Computed values

NaScSnO$_4$ in Pmc2$_1$; LDA; bulk modulus B$_0$ 129 GPa